Ge5Si (space group P3m1) / HSE06 / calculated direct gap Eg,dir 1.145 eV
Cs3Au2Br (space group Immm) / LDA / calculated direct gap Eg,dir 2.455 eV